First-principles data

Crystal  Space group  System  Functional  Remark  Result
BaSnO$_{3}$(100) (Pm$\bar{3}$m)/TeO$_{2}$(101) (P4$_{1}$2$_{1}$2) heterojunction  -  -  r²SCAN+rVV10 with HSE06 band edges  -  valence offset (film less substrate) -0.164 eV; conduction offset (film less substrate) -1.70 eV
P6/mmm ScB2(10-11) on Fm-3m HfN(100)  -  -  r²SCAN+rVV10  -  work of separation 2.22 J/m²; shortest distance across 2.38 Å; contact potential 1.63 eV
KMgF$_{3}$(100) (Pm$\bar{3}$m)/SrHfO$_{3}$(010) (Pnma) heterojunction  -  -  r²SCAN+rVV10 with HSE06 band edges  -  valence offset (film less substrate) -3.54 eV; conduction offset (film less substrate) 0.517 eV
P-3m1 HfS2(0001) on Fm-3m HfO2(111)  -  -  r²SCAN+rVV10 with HSE06 band edges  -  valence offset (film less substrate) 0.542 eV; conduction offset (film less substrate) -3.04 eV
film of Nd(0001) (P6$_{3}$/mmc) on CaF$_{2}$(111) (Fm$\bar{3}$m)  -  -  r²SCAN+rVV10 with HSE06 band edges  this method failed a lab check: a barrier's change between two metals on one substrate; 4f levels left out  electron barrier 1.76 eV; hole barrier 7.73 eV
strontium hexagallate magnetoplumbite  -  -  DFT-r2SCAN  -  bulk modulus 197 GPa
CaHfO$_{3}$ (calcium hafnate)  R$\bar{3}$, #148  partner: Pt(111)  r²SCAN with HSE06's edges  -  Schottky barrier for electrons against Pt(111) by r2SCAN with HSE06's edges 5.19 eV; Schottky barrier for holes against Pt(111) by r2SCAN with HSE06's edges 1.48 eV
TiIr$_{3}$(100) (Pm$\bar{3}$m)/ZnS(100) (F$\bar{4}$3m) interface, coincidence cell 2  -  -  r²SCAN+rVV10  -  shortest distance across 2.36 Å; interface dipole -1.38 eV
monolayer antimonene on Bi(0001)  -  -  r²SCAN+rVV10  -  unrelaxed work of separation 0.326 J/m²; spacing 3.09 Å; work function of the contact 4.06 eV; change of vacuum level on adding the sheet -0.0724 eV
Zn$_{4}$SiP$_{4}$  P$\bar{4}$m2, #115  -  DFT-r2SCAN  -  shear modulus 48 GPa; Young's modulus 121 GPa
BaSrTi$_{2}$O$_{6}$(110) (I4mm) [perovskite (100)]/Al$_{2}$O$_{3}$(100) (C2/m) heterojunction  -  -  r²SCAN+rVV10 with HSE06 band edges  -  valence offset (film less substrate) 0.117 eV; conduction offset (film less substrate) -3.22 eV
BiOCl(001) (P4/nmm)/La$_{2}$TiO$_{5}$(100) (Pnma) interface  -  -  r²SCAN+rVV10  -  work of separation 0.815 J/m²; shortest distance across 2.42 Å; interface dipole 1.57 eV
W$_{5}$O$_{12}$  Aem2, #39  -  DFT-r2SCAN  -  energy of formation -2.15 eV per atom
NaCl(100) (Fm$\bar{3}$m)/Ga$_{2}$Se$_{3}$(010) (Cc) interface, coincidence cell 2  -  -  r²SCAN+rVV10  -  work of separation 0.320 J/m²; shortest distance across 2.40 Å; interface dipole -1.05 eV
CaY$_{6}$Te$_{8}$  Fm$\bar{3}$m, #225  -  r²SCAN+rVV10  -  energy of formation -1.66 eV per atom
Au(111) (Fm$\bar{3}$m)/CdCl$_{2}$(0001) (R$\bar{3}$m) interface  -  -  r²SCAN+rVV10  this method failed a lab check: work of separation  work of separation 0.344 J/m²
KY$_{4}$CoNi$_{2}$C$_{9}$  Pmn2$_{1}$, #31  -  DFT-PBEsol  -  net moment 0.00 μB per atom
monolayer GaTe on PtTe2  -  -  r²SCAN+rVV10 with HSE06 band edges  this method failed a lab check: a barrier's change between two contacts, against spectra  electron barrier 0.814 eV; hole barrier 1.31 eV
Nb$_{3}$Pt(110) (Pm$\bar{3}$n)/Rb$_{2}$ZnCl$_{4}$(010) (Pnma) interface  -  -  r²SCAN+rVV10  this method failed a lab check: work of separation  work of separation 1.03 J/m²
film of Hf$_{5}$Si$_{3}$(10$\bar{1}$0) (P6$_{3}$/mcm) on ZnSnF$_{6}$(01$\bar{1}$2) (R$\bar{3}$)  -  -  r²SCAN+rVV10 with HSE06 band edges  this method failed a lab check: a barrier's change between two metals on one substrate  electron barrier 0.721 eV; hole barrier 5.60 eV
YP(100) (Fm$\bar{3}$m)/CaS(100) (Fm$\bar{3}$m) interface  -  -  r²SCAN+rVV10  -  shortest distance across 2.85 Å; interface dipole 0.765 eV
Mo on top of InGaAs$_{2}$(110)  -  -  DFT-r2SCAN  -  interface energy 1.34 J/m²
Fm-3m TiN(100) on Fm-3m Rb2O(100)  -  -  r²SCAN+rVV10  this method failed a lab check: work of separation  work of separation 0.312 J/m²
P63mc GaN(0001)A on R-3m B6As(0001), fit 4  -  -  r²SCAN+rVV10  -  work of separation 3.34 J/m²; shortest distance across 1.39 Å; interface dipole 0.913 eV
CaSnO3/PbSn0.25Ti0.75O3 on SrTiO3(001)  -  -  a dielectric-dependent hybrid + spin-orbit coupling  this method failed a lab check: barrier for electrons  electron barrier from the first layer into the second -0.799 eV
film of TiO(001) (C2/m) on Ar(110) (Fm$\bar{3}$m)  -  -  r²SCAN+rVV10 with HSE06 band edges  this method failed a lab check: a barrier's change between two metals on one substrate  electron barrier 2.95 eV; hole barrier 7.46 eV
HfTi$_{3}$N$_{4}$  Cmmm, #65  -  DFT-r2SCAN  -  shear modulus 190 GPa; Young's modulus 467 GPa
Ga0.625In0.375N/Al0.625In0.375N heterojunction, coherently strained to (0001)-oriented Ga0.625In0.375N  -  -  HSE06 + spin-orbit coupling  -  calculated first layer's gap 1.87 eV; calculated second layer's gap 2.79 eV
P63mc GaN(11-20) on R-3m CaCN2(01-12)  -  -  r²SCAN+rVV10  -  work of separation 0.803 J/m²; shortest distance across 2.07 Å; interface dipole 1.05 eV
film of Ti(10$\bar{1}$1) (P6$_{3}$/mmc) on LaAlO$_{3}$(11$\bar{2}$0) (R$\bar{3}$c)  -  -  r²SCAN+rVV10 with HSE06 band edges  this method failed a lab check: a barrier's change between two metals on one substrate  electron barrier 0.677 eV; hole barrier 4.57 eV
NaBr(100) (Fm$\bar{3}$m)/LaAsTe(101) (Pnma) heterojunction  -  -  r²SCAN+rVV10 with HSE06 band edges  -  valence offset (film less substrate) -2.74 eV; conduction offset (film less substrate) 2.14 eV
LuYO3  P63/mmc  -  DFT-r2SCAN  -  density 7.08 g/cm³; energy above competing phases 75 meV/atom; cohesive energy 7.18 eV/atom